{"formula": "amorphous InGaZnO4", "case": "O atom (neighbours Ga at 1.88 Å (which has 4 O), Zn at 2.02 Å (3 O), Zn at 2.06 Å (5 O), In at 2.34 Å (3 O); 2.62 Å from the defect) at an O vacancy (charge 0; the missing O was bonded to 1 In, 1 Ga and 1 Zn; nearest metals In at 1.6 Å, Ga at 1.6 Å, Zn at 2.7 Å, Zn at 3.1 Å and Ga at 3.4 Å), 1 eV broadening, energy scale calibrated to ZnO's measured peak", "xc": "LAK with a full core hole on r2SCAN geometries", "remark": "such values missed their lab check; a learned potential made the glass", "E_onset (O K-edge, σ = 0.25 Mb) [eV]": 532.31, "E_centroid (O K-edge XAS, 528–548 eV) [eV]": 538.32, "O K-edge NEXAFS peak position (1st of 2) [eV]": 533.9, "O K-edge absorption peak energy (2nd of 2 peaks) [eV]": 539.3}